First-principles data

* Sr2Rh3CuAs4 [P-4m2]: r²SCAN interband ε2 (3 eV) 5.9, interband ε2 (5 eV) 7.6
* Fe3Rh4Al [Pmmm]: r²SCAN interband ε2 (0.5 eV) 36, interband ε2 (0.75 eV) 21, interband ε2 (1 eV) 21, interband ε2 (1.25 eV) 24, interband ε2 (1.5 eV) 26, interband ε2 (2 eV) 27
* TiTa2Nb [Fm-3m]: r²SCAN interband ε2 (3 eV) 17, interband ε2 (5 eV) 14
* Pd2Pt2Au3 [C2/m]: r²SCAN interband ε2 (3 eV) 10, interband ε2 (5 eV) 4.8
* PdPt3As [Cmcm]: r²SCAN interband ε2 (3 eV) 11, interband ε2 (5 eV) 7.5
* CaAg4Zn2Al [R-3m]: r²SCAN interband ε2 (0.5 eV) 66, interband ε2 (0.75 eV) 40, interband ε2 (1 eV) 29, interband ε2 (1.25 eV) 17, interband ε2 (1.5 eV) 14, interband ε2 (2 eV) 13
* CuSbTe [Pnma]: r2SCAN+rVV10 interband ε2 (0.5 eV) 7.4, interband ε2 (0.75 eV) 14, interband ε2 (1 eV) 13, interband ε2 (1.25 eV) 11, interband ε2 (1.5 eV) 13, interband ε2 (2 eV) 14
* Ag5Au6Ga [Cmmm]: r²SCAN interband ε2 (3 eV) 7.2, interband ε2 (5 eV) 4.4